PrScO3 in Pnma was studied in the free ion's multiplets, where its effective magnetic moment of the free f ion at 300 K equals 3.6 Bohr magnetons.